Task: estimate the r2SCAN+rVV10 result for the reaction Sb(CH3)3(g) → Sb(CH3)2* + CH3* (dissociative adsorption; Sb(CH3)2 goes to the Sb atom and CH3 to the Ga atom) at two bonded surface atoms (bare Ga and bare Sb) on clean GaSb (110) (1.58 nm² slab cell).
Answer: TS distance between the two Sb atoms that become bonded 3.36 Å, transition-state interatomic distance of the C–Ga bond made in the reaction 2.08 Å, TS bond length of the Sb–C bond that is cleaved 2.99 Å and lower bound on the imaginary frequency of the transition state 100 cm⁻¹